DFT (r2SCAN) predicts that Ge1 Ni5 Sb1 (space group P4/mmm) has an interband imaginary permittivity ε″ at 0.5 eV of 46, an interband imaginary permittivity ε″ at 0.75 eV of 69, an interband imaginary permittivity ε″ at 1 eV of 52, an interband imaginary permittivity ε″ at 1.25 eV of 34, an interband imaginary permittivity ε″ at 1.5 eV of 28 and an interband imaginary permittivity ε″ at 2 eV of 18.
DFT (r2SCAN) gives YCu4Si3 (space group P4/mmm) an interband imaginary permittivity ε″ at 3 eV of 13 and an interband imaginary permittivity ε″ at 5 eV of 8.6.
DFT (r2SCAN) gives ZrAu2Zn6 (space group C2/m) an interband imaginary permittivity ε″ at 3 eV of 21 and an interband imaginary permittivity ε″ at 5 eV of 5.2.
DFT (r2SCAN) gives B2 Nb5 P1 (space group I4/mcm) an interband imaginary permittivity ε″ at 3 eV of 17 and an interband imaginary permittivity ε″ at 5 eV of 13.
DFT (r2SCAN) gives Au2 Ca1 In4 (space group Cmmm) an interband imaginary permittivity ε″ at 0.5 eV of 50, an interband imaginary permittivity ε″ at 0.75 eV of 52, an interband imaginary permittivity ε″ at 1 eV of 58, an interband imaginary permittivity ε″ at 1.25 eV of 52, an interband imaginary permittivity ε″ at 1.5 eV of 48 and an interband imaginary permittivity ε″ at 2 eV of 23.
DFT (r2SCAN) gives Ca2Zn5Al3 (space group P-4m2) an interband imaginary permittivity ε″ at 3 eV of 14 and an interband imaginary permittivity ε″ at 5 eV of 4.4.
DFT (r2SCAN) predicts that Al1 Ge1 Pt4 Sc2 (space group Amm2) has an interband imaginary permittivity ε″ at 3 eV of 14 and an interband imaginary permittivity ε″ at 5 eV of 10.
DFT (r2SCAN) predicts that Co2PdPtSi2 (space group P4mm) has an interband imaginary permittivity ε″ at 3 eV of 15 and an interband imaginary permittivity ε″ at 5 eV of 11.
DFT (r2SCAN) gives titanium tin carbide MAX phase an interband imaginary permittivity ε″ at 0.5 eV of 29, an interband imaginary permittivity ε″ at 0.75 eV of 43, an interband imaginary permittivity ε″ at 1 eV of 22, an interband imaginary permittivity ε″ at 1.25 eV of 17, an interband imaginary permittivity ε″ at 1.5 eV of 17 and an interband imaginary permittivity ε″ at 2 eV of 17.
DFT (r2SCAN) predicts that tetragonal TaNi<sub>3</sub> has an interband imaginary permittivity ε″ at 3 eV of 27 and an interband imaginary permittivity ε″ at 5 eV of 12.
DFT (r2SCAN) gives Ag3 Al1 Ca2 Ge4 (space group P-4m2) an interband imaginary permittivity ε″ at 0.5 eV of 32, an interband imaginary permittivity ε″ at 0.75 eV of 23, an interband imaginary permittivity ε″ at 1 eV of 17, an interband imaginary permittivity ε″ at 1.25 eV of 12, an interband imaginary permittivity ε″ at 1.5 eV of 10 and an interband imaginary permittivity ε″ at 2 eV of 16.
DFT (r2SCAN) gives Ti3TaRu4 (space group I4/mmm) an interband imaginary permittivity ε″ at 0.5 eV of 39, an interband imaginary permittivity ε″ at 0.75 eV of 33, an interband imaginary permittivity ε″ at 1 eV of 22, an interband imaginary permittivity ε″ at 1.25 eV of 18, an interband imaginary permittivity ε″ at 1.5 eV of 19 and an interband imaginary permittivity ε″ at 2 eV of 31.